Task: estimate the r²SCAN+rVV10 result for the reaction O-H* + MoO2Br2 → O-MoO2Br* + HBr on SiOCH, modeled as methylated amorphous SiO₂ with 2.8 Si-CH₃ and 1.4 OH per nm² (supercell area of 1.45 nm²) (remark: one patch of a glass that a learned potential made; the slab may have a lower form).
Answer: H-Br distance at the transition state (a bond that the reaction forms) 1.58 Å, Mo-O distance at the transition state (a bond that the reaction forms) 1.99 Å, O-H distance at the transition state (a bond that the reaction breaks) 1.34 Å, Mo-Br distance at the transition state (a bond that the reaction breaks) 2.99 Å, lower bound on the transition state's imaginary frequency 442 cm-1 and zero-point correction to the transition-state energy (relative to the separated reactants) -0.12 eV